Calculated properties

formula & symmetry & method & shear modulus μ [GPa] & Young's modulus E [GPa] \\
\hline
CsSc$_{2}$Zr$_{2}$N$_{5}$ & P2$_{1}$/m & r²SCAN & 41 & 97 \\